DFT results

At the DFT-r2SCAN level, monoclinic Ta$_{2}$S$_{3}$ (tantalum sulfide) (P2$_{1}$/m) shows a CIELAB yellow-blue coordinate b* of -2.
According to r2SCAN+U, BaEu2CoO5 (Immm) has a color coordinate L* of 42, an a* of 2, a CIELAB yellow-blue coordinate b* of -1 and a C*$_{ab}$ of 2.
At the DFT-r2SCAN level, cubic Co$_{8}$N (cobalt nitride) (Fm-3m) shows a CIELAB yellow-blue coordinate b* of 8 and a C*$_{ab}$ of 9.
According to DFT-r2SCAN, hexagonal Ce-Cu-Sn compound CeCuSn (P6$_{3}$/mmc) has a color coordinate L* of 73, an a* of 0.00, a CIELAB yellow-blue coordinate b* of 10 and a C*$_{ab}$ of 10.
At the DFT-r2SCAN level, linzhiite (iron disilicide) shows an a* of -1.
According to DFT-r2SCAN, orthorhombic Ce-Pt-Sn compound CePtSn (Pnma) has a CIELAB yellow-blue coordinate b* of 5 and a C*$_{ab}$ of 5.
At the DFT-r2SCAN level, Heusler Co$_{2}$MnSi (Fm-3m) shows an a* of 3.
According to r2SCAN+rVV10, tetragonal LaSbSe (P4/nmm) has an a* of -2, a CIELAB yellow-blue coordinate b* of 3 and a C*$_{ab}$ of 4.
At the DFT-r2SCAN level, PrCuPb (P63/mmc) shows a C*$_{ab}$ of 6.
According to DFT-r2SCAN, cubic rhenium monosilicide (P2$_{1}$3) has a CIELAB yellow-blue coordinate b* of 0.00.
At the DFT-r2SCAN level, cubic Hf$_{3}$Ni$_{20}$B$_{6}$ (hafnium nickel boride) (Fm-3m) shows a CIELAB yellow-blue coordinate b* of 7.
According to DFT-r2SCAN, antiperovskite Mn$_{3}$IrN (Pm-3m) has a CIELAB yellow-blue coordinate b* of 0.00.
At the DFT-r2SCAN level, tetragonal Fe$_{5}$B$_{3}$ (iron boride) (I4/mcm) shows a CIELAB yellow-blue coordinate b* of 2 and a C*$_{ab}$ of 2.
At the DFT-r2SCAN level, Fe4CoSiB2 (I4/mcm) shows a C*$_{ab}$ of 2.
At the DFT-r2SCAN level, tetragonal Sc-Ir-Ga-Al compound Sc$_{2}$Ir$_{4}$GaAl (P4/mmm) shows an a* of -7.
According to DFT-r2SCAN, tetragonal Co$_{5}$B$_{2}$P (I4/mcm) has a C*$_{ab}$ of 6.
At the DFT-r2SCAN level, tetragonal La-Pt-Ga-Al compound LaPt$_{2}$GaAl (P4/nmm) shows a CIELAB yellow-blue coordinate b* of 5.
At the DFT-r2SCAN level, hexagonal Dy-Pd-In compound DyPdIn (P-62m) shows an a* of -3.
According to DFT-r2SCAN, rhombohedral Pu-Pd compound Pu$_{3}$Pd$_{4}$ (R-3) has a C*$_{ab}$ of 6.
At the DFT-r2SCAN level, tetragonal TlNi$_{2}$S$_{2}$ (thallium nickel sulfide) (I4/mmm) shows a CIELAB yellow-blue coordinate b* of 6.
According to DFT-r2SCAN, tetragonal Ru$_{5}$Al$_{4}$Ge (ruthenium aluminum germanide) (P4/mmm) has an a* of 4.
At the DFT-r2SCAN level, spinel copper thiochromite shows an a* of 0.00.
At the DFT-r2SCAN level, cubic Zr-Co-Ru-Sn compound ZrCoRuSn (F-43m) shows an a* of -6 and a C*$_{ab}$ of 6.